Formula  Space group  Case  Functional  Remark  Result
Y6PtTe3S2  C2/m  Cl substituting for S, 1 in 8  BEEF-vdW  doubtful: it includes the strain energy of another functional's geometry  ΔE_sub 1.37 eV
SrThBr6  Pmma, #51  freestanding sheet, 1-layer-thick film  r2SCAN+D3(BJ)  -  avg. NN distance rNN 3.041 angstrom; separation of the outermost nuclei along the surface normal 9.649 angstrom; lattice constant a 4.361 angstrom; unit-cell parameter b 9.249 angstrom